Simulation summary

Crystal, Space group, Theory, DOS within ~0.4 eV of EF [states/eV per atom]
tetragonal Sr2Pd2Ag, "P4/mbm, no. 127", DFT-PBEsol, 0.448